{"formula": "the reaction Si(CH3)2(N(C(CH3)(NCH3))(CH3))* → Si(CH3)(N(C(CH3)(NCH3))(CH3))* + CH3* on Ru(0001)", "xc": "harmonic transition-state theory on optB88-vdW//rev-vdW-DF2", "remark": "the same calculation in rev-vdW-DF2 missed its lab check on barriers", "log10(k_f/s⁻¹) at 200 °C": 8.3, "log10(k_f/s⁻¹) at 300 °C": 9.2, "log10(k_f/s⁻¹) at 400 °C": 9.8, "log10 of the reverse rate constant in s⁻¹ at 300 °C, per site at unit coverages": 4.9}
{"formula": "the reaction MoO2NCl* + H* → MoO2N* + HCl* on Mo/N-terminated β-Mo2N(001)", "xc": "harmonic transition-state theory on RPBE//rev-vdW-DF2", "remark": "the program warned about an electronic state; only an estimate, as no saddle converged", "log10 of the forward rate constant in s⁻¹ at 200 °C, per site at unit coverages": -3.6, "log10 of the forward rate constant in s⁻¹ at 300 °C, per site at unit coverages": -0.2, "log10 of the forward rate constant in s⁻¹ at 400 °C, per site at unit coverages": 2.1, "log10 of the reverse rate constant in s⁻¹ at 300 °C, per site at unit coverages": 13.1}
{"formula": "the reaction Al(N(CH3)3)* → Al* + N(CH3)3* on W(110)", "xc": "harmonic transition-state theory on rev-vdW-DF2", "remark": "this method missed its lab check on barriers; the barrier may be too low, as DFT didn't follow the whole path", "log10(k_f/s⁻¹) at 200 °C": 3.0, "log10(k_f/s⁻¹) at 300 °C": 4.8, "log10(k_f/s⁻¹) at 400 °C": 6.0, "log10 of the reverse rate constant in s⁻¹ at 300 °C, per site at unit coverages": 7.6}
{"formula": "reaction Ti(N(CH3)2)4* → Ti(CH3NCH2)(N(CH3)2)3* + H* on Al-terminated Al3Ti(110)", "xc": "harmonic transition-state theory on optB88-vdW//rev-vdW-DF2", "remark": "the same calculation in rev-vdW-DF2 missed its lab check on barriers; the barrier may be too low, as DFT didn't follow the whole path", "log10(k_f/s⁻¹) at 200 °C": 1.6, "log10(k_f/s⁻¹) at 300 °C": 3.7, "log10(k_f/s⁻¹) at 400 °C": 5.2, "log10 of the reverse rate constant in s⁻¹ at 300 °C, per site at unit coverages": 3.7, "log10 of the reactive sticking coefficient at 300 °C": -5.8}
{"formula": "reaction SiH2OC(CH3)(CHC(CH3)(O))* → SiHOC(CH3)(CHC(CH3)(O))* + H* on Ni/Si-terminated NiSi(010) (axes b < a < c)", "xc": "harmonic transition-state theory on optB88-vdW//rev-vdW-DF2", "remark": "the same calculation in rev-vdW-DF2 missed its lab check on barriers", "log10(k_f/s⁻¹) at 200 °C": 12.3, "log10(k_f/s⁻¹) at 300 °C": 12.5, "log10(k_f/s⁻¹) at 400 °C": 12.6, "log10 of the reverse rate constant in s⁻¹ at 300 °C, per site at unit coverages": 10.7}
{"formula": "the reaction Si3H8* → SiH3SiHSiH3* + H* on Si-terminated CoSi2(111) precovered with 16.1 Si per nm²", "case": "1.12 nm² cell", "xc": "harmonic transition-state theory on RPBE//rev-vdW-DF2", "remark": "the reactant is unbound in this method, so this means little", "log10(k_f/s⁻¹) at 200 °C": 6.1, "log10(k_f/s⁻¹) at 300 °C": 7.2, "log10(k_f/s⁻¹) at 400 °C": 8.0}
{"formula": "Mo–Cl bond cleavage (MoCl* → Mo* + Cl*) on the Si termination of hexagonal MoSi2(10-11)", "xc": "harmonic transition-state theory on RPBE//rev-vdW-DF2", "log10(k_f/s⁻¹) at 200 °C": -1.6, "log10(k_f/s⁻¹) at 300 °C": 0.8, "log10(k_f/s⁻¹) at 400 °C": 2.6, "log10 of the reverse rate constant in s⁻¹ at 300 °C, per site at unit coverages": 10.0}
{"formula": "AlHI* → AlH* + I* step on the Al-terminated γ-TiAl(110) slab", "xc": "harmonic transition-state theory on r²SCAN+rVV10//rev-vdW-DF2", "remark": "the same calculation in rev-vdW-DF2 missed its lab check on barriers; the slab's lower magnetic state isn't used", "log10(k_f/s⁻¹) at 200 °C": 10.8, "log10(k_f/s⁻¹) at 300 °C": 11.1, "log10(k_f/s⁻¹) at 400 °C": 11.4, "log10 of the reverse rate constant in s⁻¹ at 300 °C, per site at unit coverages": 11.6}
{"formula": "elementary step RhCl(PF3)2* → Rh(PF3)2* + Cl* on Cl-covered Rh(111) with 6.4 preadsorbed Cl atoms per nm²", "case": "surface cell area 1.57 nm²", "xc": "harmonic transition-state theory on RPBE//rev-vdW-DF2", "remark": "may be too fast, as any rise to the separated fragments isn't counted; the reactant is unbound in this method, so this means little", "log10(k_f/s⁻¹) at 200 °C": 8.5, "log10(k_f/s⁻¹) at 300 °C": 9.2, "log10(k_f/s⁻¹) at 400 °C": 9.8}
{"formula": "surface reaction MoOCl3_ads → MoOCl2_ads + Cl_ads on single-crystal Mo(110)", "xc": "harmonic transition-state theory on rev-vdW-DF2", "remark": "this method missed its lab check on barriers; it probably has a faster way to split", "log10(k_f/s⁻¹) at 200 °C": 10.3, "log10(k_f/s⁻¹) at 300 °C": 10.6, "log10(k_f/s⁻¹) at 400 °C": 10.9, "log10 of the reverse rate constant in s⁻¹ at 300 °C, per site at unit coverages": 7.4, "log10 of the reactive sticking coefficient at 300 °C": 0.0}
{"formula": "*SiCl3N(CH3)2 → *SiCl2N(CH3)2 + *Cl on t-WSi2(112) (tetragonal phase, Si-terminated)", "xc": "harmonic transition-state theory on RPBE//rev-vdW-DF2", "remark": "the reactant is unbound in this method, so this means little", "log10(k_f/s⁻¹) at 200 °C": 4.0, "log10(k_f/s⁻¹) at 300 °C": 5.5, "log10(k_f/s⁻¹) at 400 °C": 6.5}
{"formula": "reaction Al(iPr-amd)(CH3)* → Al(iPr-amd)* + CH3* on Al-terminated θ-CuAl2(001)", "case": "iPr-amd: N,N'-diisopropylacetamidinate", "xc": "harmonic transition-state theory on rev-vdW-DF2", "remark": "this method missed its lab check on barriers", "log10(k_f/s⁻¹) at 200 °C": 6.7, "log10(k_f/s⁻¹) at 300 °C": 8.1, "log10(k_f/s⁻¹) at 400 °C": 9.0, "log10 of the reverse rate constant in s⁻¹ at 300 °C, per site at unit coverages": 8.9}